DFT results

compound & space group & case & theory & remark & result \\
\hline
tetragonal Hf-Au compound Hf₃Au & P4/mmm & - & DFT-LDA & - & density of states within about 0.2 eV of the Fermi energy 0.810 states/eV per atom; avg. Fermi velocity v_F 2.851 10⁵ m/s \\
rhombohedral ScIn₃S₆ (scandium indium sulfide) & R3̄ & (101̄0) biaxial strain, ε = -0.5% & r²SCAN & - & CBM effective mass 0.19 m_0 \\
tetragonal Lu₂Ni₄InSi₃ (lutetium nickel indium silicide) & P4̄m2 & - & DFT-LDA & doubtful: it includes the strain energy of another functional's geometry & ΔH_f -0.71 eV atom⁻¹ \\
Ni2Au3CuSn6 & P-31m & +1% biaxial strain in the (0001) plane & r²SCAN & - & computed bandgap energy 0.00 eV \\